DFT results

rev-vdW-DF2 gives the reaction MoF5(g) + 5/8 Si2Cl6(g) + 15/8 H2(g) → Mo(s) + 5/4 SiF4(g) + 15/4 HCl(g) (remark: this method missed its lab check, putting depositions too far uphill) an electronic reaction energy of -2.85 eV, a reaction free energy with each gas at 1 bar (200 °C) of -3.63 eV, a reaction free energy with each gas at 1 bar (300 °C) of -3.80 eV and a reaction free energy with each gas at 1 bar (400 °C) of -3.96 eV.
optB88-vdW//rev-vdW-DF2 predicts that the reaction Rh(CH2CHCHCH2)Cp(g) + 47/2 H2O2(g) → Rh(s) + 9 CO2(g) + 29 H2O(g) (remark: this method missed its lab check, putting depositions too far uphill) has an electronic reaction energy of -73.84 eV, a reaction free energy with each gas at 1 bar (200 °C) of -82.90 eV, a reaction free energy with each gas at 1 bar (300 °C) of -84.71 eV and a reaction free energy with each gas at 1 bar (400 °C) of -86.45 eV.
RPBE//rev-vdW-DF2 gives the reaction RuCp2(g) + CH3CH2OH(g) → Ru(s) + 2 CpH(g) + CH3CHO(g) (remark: this method missed its lab check, putting depositions too far uphill) an electronic reaction energy of 0.78 eV, a reaction free energy with each gas at 1 bar (200 °C) of -0.31 eV, a reaction free energy with each gas at 1 bar (300 °C) of -0.51 eV and a reaction free energy with each gas at 1 bar (400 °C) of -0.70 eV.
RPBE//rev-vdW-DF2 gives the reaction 1/6 AlH3(N(CH3)3)(g) + IrCl(CO)3(g) → Ir(s) + 1/6 AlCl3(g) + 1/6 N(CH3)3(g) + 3 CO(g) + 1/2 HCl(g) (remark: this method missed its lab check, putting depositions too far uphill) an electronic reaction energy of 1.52 eV, a reaction free energy with each gas at 1 bar (200 °C) of -0.36 eV, a reaction free energy with each gas at 1 bar (300 °C) of -0.71 eV and a reaction free energy with each gas at 1 bar (400 °C) of -1.06 eV.
r2SCAN+rVV10//rev-vdW-DF2 predicts that the reaction 11 Al3Ti(s) + Ti(CH3CH(CH3)O)4(g) → 4/3 Al2O3(s) + 12 TiC(s) + 91/3 Al(s) + 14 H2(g) (remark: this method missed its lab check, putting depositions too far uphill) has an electronic reaction energy of -8.82 eV, a reaction free energy with each gas at 1 bar (200 °C) of -19.31 eV, a reaction free energy with each gas at 1 bar (300 °C) of -20.80 eV and a reaction free energy with each gas at 1 bar (400 °C) of -22.31 eV.
optB88-vdW//rev-vdW-DF2 predicts that the reaction MoCl4(g) + 4 SiH4(g) → MoSi2(s) + 2 SiCl2(g) + 8 H2(g) (remark: this method missed its lab check, putting depositions too far uphill) has an electronic reaction energy of -1.08 eV, a reaction free energy with each gas at 1 bar (200 °C) of -4.00 eV, a reaction free energy with each gas at 1 bar (300 °C) of -4.54 eV and a reaction free energy with each gas at 1 bar (400 °C) of -5.10 eV.